{"compound": "ZnCuPd2", "space_group": "P4mm", "method": "DFT-LDA", "mean atomic volume [Å³ per atom]": 12.8}
{"compound": "ordered Sn0.4Si0.6", "space_group": "R3m", "method": "GGA-PBEsol", "E_f [eV per atom]": 0.14}
{"compound": "In2CuAgS4", "space_group": "I-4", "method": "r²SCAN", "highest Γ-point phonon frequency of the simulation cell [cm-1]": 319.4}
{"compound": "Ni5Sb", "space_group": "Cmmm", "method": "DFT-LDA", "remark": "doubtful: it includes the strain energy of another functional's geometry", "E_f [eV per atom]": -0.11}
{"compound": "MnCuAl", "space_group": "P4/nmm", "method": "r²SCAN", "E_f [eV per atom]": -0.09}
{"compound": "ZnMnSe2", "space_group": "P-4m2", "expt.": "Zn0.5Mn0.5Se (alloy): bulk modulus = 55 GPa (ultrasonic)", "method": "rVV10", "remark": "not the ground state", "B0 [GPa]": 27}
{"compound": "LiK2Sb", "space_group": "R3m", "method": "r2SCAN+D3(BJ)", "calculated smallest valence-to-conduction band gap at the same k-point [eV]": 1.342}
{"compound": "CoTi5", "space_group": "P4/mmm", "method": "PET-OMat-S (machine-learned potential)", "mean atomic volume [Å³ per atom]": 15.8}
{"compound": "AlNiPt2", "space_group": "P4/mmm", "method": "HSE", "mean atomic volume [Å³ per atom]": 13.4}
{"compound": "TaAg3Se2Te2", "space_group": "Cmm2", "method": "PET-MAD-S 1.6 (machine-learned potential)", "wavenumber of the lowest-lying optical phonon at the Brillouin zone centre (negative if imaginary) [cm-1]": 32.72, "directionally averaged lattice thermal conductivity κL at 300 K [W/mK]": 0.996, "mean κ_lat of the monoisotopic crystal at T = 300 K [W/mK]": 0.998}
{"compound": "CdSrSi", "space_group": "I-4m2", "method": "PET-MAD-S 1.6 (machine-learned potential)", "remark": "without LO-TO splitting", "highest-frequency Γ mode without LO–TO splitting [cm-1]": 367}
{"compound": "AgNiIrBa", "space_group": "R3m", "method": "r²SCAN", "crystal density [g/cm3]": 9.134, "mean nearest-neighbour (NN) spacing [Å]": 2.720, "lattice constant a [Å]": 4.333, "c-axis length [Å]": 16.64, "mean Ag-site bond distance (CN = 6) [Å]": 2.657}
{"compound": "Al2GaSb3", "space_group": "Immm", "method": "GGA-PBEsol", "wavenumber of the lowest-lying optical phonon at the Brillouin zone centre (negative if imaginary) [cm-1]": 41.57}
{"compound": "Ru5CoTa2", "space_group": "I4/mmm", "method": "PBEsol+DMFT", "largest paramagnetic-state d-shell local moment at long times [μB]": 0.357, "largest equal-time local magnetic moment of any d shell [μB]": 1.541, "quasiparticle mass enhancement 1/Z": 1.281}
{"compound": "Ca2Ga2S5", "space_group": "P-3m1", "method": "HSE06+D3", "remark": "without LO-TO splitting", "highest-frequency Γ mode without LO–TO splitting [cm-1]": 480}
{"compound": "Al3PAsSb", "space_group": "C222_1", "method": "GGA-PBEsol", "wavenumber of the lowest-lying optical phonon at the Brillouin zone centre (negative if imaginary) [cm-1]": 71.23}
{"compound": "ordered Ga0.25Al0.75P0.5Sb0.5", "space_group": "Cm", "method": "GGA-PBEsol", "wavenumber of the lowest-lying optical phonon at the Brillouin zone centre (negative if imaginary) [cm-1]": 51.02}
{"compound": "Ti2PbCaO6", "space_group": "Pmm2", "method": "N12", "remark": "doubtful", "directionally averaged hole effective mass (harmonic mean) [m_e]": 1.460}
{"compound": "ordered Si0.5Sn0.5", "space_group": "Imm2", "system": "under 4 GPa pressure", "method": "WC", "calculated VBM–CBM gap [eV]": 0.00}
{"compound": "ordered Hf0.5Zr1.5N2Se", "space_group": "Cm", "method": "r²SCAN", "calculated VBM–CBM gap [eV]": 0.72}
{"compound": "BiAlBa2O6", "space_group": "Fm-3m", "system": "constrained to the Ba2ScBiO6 lattice", "method": "revM06", "calculated smallest valence-to-conduction band gap at the same k-point [eV]": 2.317}
{"compound": "Ga2ZnAgSr", "space_group": "I-4m2", "method": "r²SCAN", "crystal density [g/cm3]": 6.320, "mean nearest-neighbour (NN) spacing [Å]": 2.750, "lattice constant a [Å]": 4.447, "c-axis length [Å]": 10.64, "mean Ag-site bond distance (CN = 4) [Å]": 2.616}
{"compound": "SnAg3F7", "space_group": "Cm", "system": "under 4 GPa pressure", "method": "GGA-PBEsol", "remark": "without LO-TO splitting", "highest-frequency Γ mode without LO–TO splitting [cm-1]": 523}
{"compound": "iron monosilicide (FeSi)", "space_group": "Pm-3m", "expt.": "FeSi (P213): formation enthalpy = -75 kJ/mol", "method": "GGA-PBEsol", "E_f [eV per atom]": -0.64}